Crystal; System; Method; Remark; O K-edge absorption intensity at the top of peak 1 of 3 (as a cross section) [Mb]; O K-edge absorption cross section at the 2nd of 3 peaks [Mb]; O K-edge XANES intensity at the top of peak 3 of 3 (as a cross section) [Mb]
amorphous In-Ga-Zn-O (In:Ga:Zn = 2:1:3); "O atom (of a hydroxyl; neighbours Ga at 1.91 Å (which has 4 O), Zn at 2.23 Å (5 O), In at 2.30 Å (6 O); H at 1.012 Å; 1.01 Å from the defect) at interstitial H (charge +1; as a hydroxyl; nearest metals Ga at 2.2 Å, Zn at 2.4 Å, Zn at 2.6 Å, Ga at 2.9 Å and In at 2.9 Å), 1 eV line broadening, absolute energy scale set by the measured peak of ZnO"; r²SCAN with a full core hole; "not checked against measurements; a learned potential made the glass"; 0.97; 1.61; 0.39